[HSE06+D3] ordered GaSe0.75S0.25 (No. 10): net spin moment = 0.00 μB per atom